{"compound": "La2Ge2Se", "space_group": "R-3m", "method": "HSE06", "lowest ω_opt(Γ) (< 0 if imaginary) [1/cm]": 88.08}
{"compound": "Hf2VAu", "space_group": "P4/mmm", "method": "PET-OMat-S (machine-learned potential)", "lowest ω_opt(Γ) (< 0 if imaginary) [1/cm]": 87.62}
{"compound": "K2FeGeTe4", "space_group": "I-42m", "system": "-0.5% uniaxial strain along [001]", "method": "PBEsol", "lowest ω_opt(Γ) (< 0 if imaginary) [1/cm]": 42.65}
{"compound": "SrScAgTe3", "space_group": "Cmcm", "method": "MACE-MPA-0+D3(BJ) (machine-learned potential)", "lowest ω_opt(Γ) (< 0 if imaginary) [1/cm]": 40.00}
{"compound": "LuOs2Al2B", "space_group": "P4/mmm", "method": "PET-OMat-S (machine-learned potential)", "lowest ω_opt(Γ) (< 0 if imaginary) [1/cm]": 41.73}
{"compound": "NbIn3", "space_group": "I4/mmm", "method": "r2SCAN", "lowest ω_opt(Γ) (< 0 if imaginary) [1/cm]": 87.42}
{"compound": "KNaCdS2", "space_group": "I-4m2", "method": "r2SCAN+D3(BJ)", "lowest ω_opt(Γ) (< 0 if imaginary) [1/cm]": 46.35, "mean electronic dielectric constant ε∞": 4.203, "directionally averaged long-wavelength refractive index": 2.050}
{"compound": "InGaO3", "space_group": "Cmc21", "system": "+0.75% uniaxial strain along [100]", "method": "rVV10", "lowest ω_opt(Γ) (< 0 if imaginary) [1/cm]": 70.93}
{"compound": "MgYCuGa", "space_group": "F-43m", "method": "PET-MAD-S 1.6 (machine-learned potential)", "lowest ω_opt(Γ) (< 0 if imaginary) [1/cm]": 81.21}
{"compound": "CaNiAgSi2", "space_group": "I-4m2", "system": "on the lattice of CaNiCuSi2", "method": "r2SCAN", "lowest ω_opt(Γ) (< 0 if imaginary) [1/cm]": 131.3}
{"compound": "HfZrNiSi3", "space_group": "Amm2", "system": "at the lattice parameters of HfTiNiSi3", "method": "HSE06", "lowest ω_opt(Γ) (< 0 if imaginary) [1/cm]": 120.4}
{"compound": "Rb4SSe", "space_group": "P4/mmm", "method": "HSE03+SOC", "lowest ω_opt(Γ) (< 0 if imaginary) [1/cm]": 45.61}
{"compound": "TiNi3Al2", "space_group": "P4/mmm", "method": "r2SCAN", "lowest ω_opt(Γ) (< 0 if imaginary) [1/cm]": 125.5}
{"compound": "Pb5HgSe3Te3", "space_group": "P3m1", "method": "PET-MAD-S 1.6 (machine-learned potential)", "lowest ω_opt(Γ) (< 0 if imaginary) [1/cm]": 19.94}
{"compound": "NbIr3", "space_group": "Pm-3m", "system": "uniaxial ε_[111] = +3%, ε⊥ = 0", "method": "PBEsol", "lowest ω_opt(Γ) (< 0 if imaginary) [1/cm]": 116.3}
{"compound": "NiTa", "space_group": "P4/nmm", "method": "HSE06", "lowest ω_opt(Γ) (< 0 if imaginary) [1/cm]": 145.0}